Computed values

| formula | functional | density of states within about 0.4 eV of the Fermi level [states/eV per atom] |
|---|---|---|
| PdCoO2 delafossite | GGA-PBE | 0.341 |